gaseous Co(allyl)(CO)⁺, doublet, cation of: (allyl)(carbonyl)cobalt / ωB97M-V//ωB97X-D3(BJ) (remark: spin-contaminated) / relative electronic energy of the quartet state (doublet = 0) 0.36 eV
Ru substituting for Al at the coincidence interface of RuAl(110) with Ta-terminated WC-type TaN(0001), one antisite atom per 1.51 nm², matched at 6:10 surface cells, rotated by 24.7°, TaN strained by 1.6% and -0.5% / PBEsol (remark: the same calculation in r2SCAN missed its lab check; an idealized interface, with no sites tried inside the TaN; the conductor would break within itself first) / Rice–Wang ΔW per antisite atom segregated to the TaN fracture surface (negative if embrittling) 2.08 eV
a single Rh adatom at an A step (with a square microfacet), with Si in every second site of its edge, of Rh(111) / transition-state theory on PBEsol (remark: the same calculation in r2SCAN+rVV10 missed its lab check on barriers; the adatom is metastable, as it's lower once it enters or rearranges the surface; the added element's arrangement is assumed; the prefactor is assumed, and may be tenfold off) / single-path rate of adatom descent at the step via atomic exchange at 25 °C 6e+10 s⁻¹
an extra Ga atom in phosphosilicate glass with one P to eight Si, charge +1, Fermi level at mid-gap, mean over cells' lowest sites / DD-PBE0 on r2SCAN geometries (remark: not checked against measurements; the glass is a bond-switching model) / formation energy with μ_Ga set to the energy of an isolated Ga atom -2.64 eV